DFT results

formula & space group & case & functional & remark & result \\
\hline
monoclinic ordered W₀.₅Mo₀.₅Te₂ & Cm, monoclinic & - & r²SCAN & doubtful: it includes the strain energy of another functional's geometry & E_form -0.19 eV/atom \\
SnSi5 & P3m1 & (11-20) surface, 7.9 Å film, hydrogen-capped & SCAN & doubtful: it includes the strain energy of another functional's geometry & surface formation energy with respect to the bulk and H₂ molecules 0.064 J/m^2 \\
L12 LaPd3 & Pm-3m & neutral Pd interstitial, 32-atom cell & r²SCAN & doubtful & density of electronic states g(E) within roughly 0.4 eV on either side of the Fermi level 0.254 states/eV per atom \\
trigonal GaAl₂PAs₂ & P3m1, trigonal & neutral gallium-on-aluminum antisite defect (GaAl) (next to 1 As and 3 P), 24-atom cell, chemical potentials of the pure elements & PET-MAD-S 1.6 (machine-learned potential) & - & energy of formation 0.42 eV \\